DFT results

compound & case & method & remark & infrared intensity per cell of a single line as high as the gain peak [km/mol] \\
\hline
H-saturated Si(100)-2×1 (two H per dimer, one on each Si) & gain peak (mostly the antisymmetric C-H stretch of CH3 bonded to Si) in the infrared difference spectrum (after less before, reacting groups only, field normal to the surface, 20 cm-1 line width) of the step Si-H* + SiMe3(NMe2) → Si-SiMe3* + HNMe2, 1.2 nm² supercell & r2SCAN+rVV10 & not checked against measurements; this method's intensities are noisy on Si and Ge, and weak ones by twofold or more; the product may have lower forms & 13 \\